freestanding (111)-oriented monoclinic HfO₂ (P21/c) thin film with a thickness of 5 cation layers, εxx = εyy = -1.5%, clean slab | r²SCAN+rVV10 (remark: not checked against measurements; the k-mesh can miss a band edge) | average bulk-based EA of the two surfaces 2.82 eV
Nb (Im3̄m, #229), isolated 0.48 nm thick (111) slab, 5 ML, T = 300 K, I ∥ [101̄] | DFT (r2SCAN) (remark: not checked against measurements) | G_ball/W (ΔEF = -0.2 eV) 4.02 G₀/nm | G_ball/W (ΔEF = -0.1 eV) 3.69 G₀/nm | G_ball/W (ΔEF = +0.1 eV) 3.98 G₀/nm | G_ball/W (ΔEF = +0.2 eV) 4.41 G₀/nm
rutile phase of TiO₂, (100) film at +3% biaxial strain, space group Pnn2 | DFT (PBEsol) (remark: not checked against measurements) | softest optical mode frequency at Γ (24 atoms per cell, LO-TO splitting not included) 64 cm^-1 | highest Γ-point optical phonon frequency (24-atom cell, without LO-TO splitting) 794 cm^-1
zinc-blende AlAs (F-43m), interstitial Ta | DD-RSH-CAM (remark: a lower state may be missing; this method missed its lab check on levels) | full width at half maximum of the emission band at 300 K for hole capture at charge +1 0.26 eV
HCOOH on a-SiO₂ with 2.1 Me3SiO and 2.1 OH per nm², non-dissociative adsorption, θ = 0.69 nm⁻² | r²SCAN+rVV10 (remark: distant slab atoms move, so it may depend on the cell's size; one small patch, and a learned potential made the glass; the surface is metastable, as it has a lower form; at best metastable, as a reacted form is lower in r2SCAN+rVV10) | minimum H-bond length, surface O-H···O (H···acceptor distance) 1.78 Å | largest change in C-O bond length on adsorption -0.024 Å | largest change in O-H bond length on adsorption 0.014 Å | largest change in C-H bond length on adsorption -0.002 Å
decomposition of adsorbed H₂O to adsorbed OH and adsorbed H on the nitrogen-terminated (101̄1) face of ε-TaN | rev-vdW-DF2 | stretched O-H bond length in the TS geometry (bond breaking) 1.17 Å | magnitude of the TS imaginary frequency with the slab atoms held fixed 925 cm^-1 | net adsorbate charge at the transition state from Bader analysis -0.08 e | zero-point vibrational energy correction to the forward reaction barrier -0.13 eV
dissociative electron capture by gaseous ScCl₃(OH₂) to give ScCl₂(OH₂) + Cl⁻ | B2GP-PLYP-D3(BJ)//ωB97X-D3(BJ) (remark: not checked against measurements) | thermodynamic threshold energy at 0 K 1.77 eV
first transition state in the aqueous cleavage of the Si-H bond of Si(SiH3)(CH3)(OH)-H (a cluster model of silicon with carbon) by HF2⁻, 3 further explicit waters, etchant at 1 mol/L, associative path; at this point: Si-F forms and 2 H transfers | ωB97M-V/SMD//B3LYP-D4 | Si-H WBO (bond to leaving group) 0.91 | IAO partial charge of the central Si 1.05 e | IAO charge on the leaving H -0.17 e | Wiberg bond index (WBI) for the incipient Si–F bond 0.15
gaseous Si2Cl6, name: hexachlorodisilane (HCDS) | ωB97M-V//ωB97X-D3(BJ) | Cl 3p character of the orbital vacated on vertical ionization 68 % | Si 3p character of the orbital vacated on vertical ionization 17 % | Si 3s character of the orbital vacated on vertical ionization 8 % | fraction of the vertically ionized orbital outside the occupied free-atom shells 6 % | √⟨r²⟩ of the orbital emptied upon vertical ionization 2.4 Å
the reaction TiBr4* → TiBr3* + Br* on Al-terminated Al3Ti(110) | harmonic transition-state theory on RPBE//rev-vdW-DF2 (remark: the program warned about an electronic state; no saddle was found on the path) | log10 of the forward rate constant in s⁻¹ at 200 °C 11.6 | log10 of the forward rate constant in s⁻¹ at 300 °C 12.1 | log10 of the forward rate constant in s⁻¹ at 400 °C 12.4 | log10 of the reverse rate coefficient in s⁻¹ per surface site at 300 °C, for unit coverages of the reacting species 11.3
BH₃ adsorbed on the Ru (101̄1) facet | optB88-vdW//rev-vdW-DF2 (remark: the same calculation in rev-vdW-DF2 missed its lab check) | E_ads (negative if bound) -2.79 eV
amorphous Al2O3 with 7.2 OH per nm², reaction O-H* + Ru(PhEt)(Et-chd) → O-Ru(PhEt)(Et-chd·H)* (Ru(PhEt)(Et-chd) = (1-ethyl-1,4-cyclohexadiene)(ethylbenzene)ruthenium), 1.11 nm² cell | rev-vdW-DF2//r²SCAN+rVV10 (remark: r2SCAN+rVV10 missed its lab check on barriers; a lower path may exist; crowded by its periodic images; one patch of a glass that a learned potential made; the slab has a lower form) | activation barrier relative to the adsorbed state 1.50 eV | ΔETS (vs. separated reactants) 0.45 eV
Pt segregated at the Σ3 (111)[11̄0] symmetric tilt grain boundary in fcc Cu, solute coverage of one atom per 0.66 nm² | DFT (r2SCAN) (remark: only its sign was checked against measurements) | Rice-Wang embrittlement energy per solute atom, signed negative for embrittlers and positive for cohesion enhancers, solute at its lowest-energy site on either fracture surface -0.18 eV | change in work of separation per unit area (solute at its most stable site on either fracture surface) -0.04 J/m^2
AsH₃ adsorbed on the clean MgO(100) surface, non-dissociative adsorption, θ = 0.71 nm⁻² | r²SCAN+rVV10 | surface deformation energy 0.01 eV | deformation energy of the adsorbate 0.00 eV | interaction energy between the distorted adsorbate and distorted surface -0.33 eV | nonlocal vdW term of the adsorption energy -0.14 eV | ΔZPE of adsorption 0.04 eV | highest harmonic wavenumber of the adsorbate 2203 cm^-1
aqueous cleavage of the Si-H bond of Si(SiH3)(PH2)(OH)-H (a cluster model of silicon with phosphorus) by water, pure water, 3 explicit water molecules added, via the associative pathway | B3LYP-D4/C-PCM (remark: this method missed its lab check) | Gibbs energy change at 25 °C on going from the structure at the foot of the ωB97M-V barrier to the one at its top 106.1 kJ mol⁻¹
non-crystalline InGaZnO₄, Zn atom (neighbours O at 1.92, 1.99, 2.05 and 2.06 Å; nearest metal Ga at 2.76 Å; 2.27 Å from the defect) at interstitial H (charge +1; as a hydroxyl; nearest metals Zn at 2.3 Å, Zn at 2.3 Å, Zn at 2.5 Å, In at 2.6 Å and Ga at 2.9 Å) | LAK on r²SCAN geometries (remark: such values missed their lab check; a learned potential made the glass) | QCC C_Q for Zn-67 22.4 MHz | quadrupolar asymmetry 0.54
dissociative ionization of gaseous SbOF into SbF + O⁺ + 2 e⁻ by electron impact | CCSD(T)//ωB97X-D3(BJ) (remark: not checked against measurements) | thermodynamic threshold energy at 0 K 18.28 eV
antipolar orthorhombic (Pbca) Hf0.5Zr0.5O2 with La on 12.5% of the cation sites and Nb on 12.5% of the cation sites, stress-free, one quasi-random Hf12Zr12La4Nb4O64 cell | r²SCAN+rVV10 | crystal volume per cation-sublattice site 34.41 Å^3
amorphous In-Zn oxide (In:Zn = 1:2), O atom (neighbours Zn at 1.99 Å (which has 5 O), Zn at 2.00 Å (4 O), Zn at 2.01 Å (4 O), In at 2.15 Å (5 O); 2.54 Å from the defect) at interstitial H (charge -1; as H on metal; nearest metals Zn at 1.6 Å, Zn at 1.8 Å, Zn at 2.3 Å, Zn at 3.1 Å and In at 3.3 Å) | HSE06 ΔSCF on r²SCAN geometries (remark: not checked against measurements; a learned potential made the glass; usually not the lowest form at this charge; includes a lasting rearrangement of the glass; without the cell's charged background, about 0.2 eV higher per unit of positive charge) | ΔBE(O 1s) relative to the O mean in the defect-free film -0.47 eV
sinoite (Si₂N₂O), O antisite on the N site, charge +1, atom: N with 3 Si at 1.70 to 1.74 Å, 2.8 Å from the defect | r²SCAN ΔSCF (remark: such values missed their lab check) | N 1s core-level shift (CLS) referenced to the ideal bulk crystal 0.94 eV | N 1s initial-state CLS vs. defect-free bulk 0.93 eV | screening contribution to the N 1s binding-energy shift with respect to the pristine crystal 0.01 eV
single Ta atom on freestanding 1H-MoS₂ monolayer with two adjacent S vacancies in the top S layer | r²SCAN+rVV10 (remark: this method missed its lab check; a lower state that displaces an atom of the sheet isn't counted) | adsorption energy at the most stable site, relative to the isolated atom (positive = bound) 7.14 eV | most favorable site energy measured from bulk tantalum 1.17 eV | energy of the most strongly bound site measured from the adatom state on the pristine sheet -4.02 eV
gas-phase reaction Hf(MeCp)2(CH3)2 + B(OH)(OSiH3)2 → Hf(OB(OSiH3)2)(MeCp)2(CH3) + CH4, second reactant: a molecular model of boron's hydroxyl; surface modeled: silica | PW6B95-D3(BJ)//ωB97X-D3(BJ) (remark: not checked against measurements) | singlet TS enthalpy relative to isolated reactants (T = 298 K) 11.5 kJ mol⁻¹
gas-phase reaction SnMe3(OSiMe3) → SnMe3 + OSiMe3 | a collision-limit estimate on PBE0-D3(BJ) (remark: not checked against measurements) | log10 of an upper bound on the high-pressure rate constant in s⁻¹ at 200 °C -25.5 | log10 of an upper bound on the high-pressure rate constant in s⁻¹ at 300 °C -17.6 | log10 of an upper bound on the high-pressure rate constant in s⁻¹ at 400 °C -12.1
adsorbed CHOH on β-phase Mo₂N(001) with a mixed Mo–N termination | rev-vdW-DF2 (remark: this method missed its lab check; the program warned about an electronic state; some starts fell apart, so it may be short-lived) | formation energy E_f with respect to gaseous CH₄, H₂O and H₂ 1.03 eV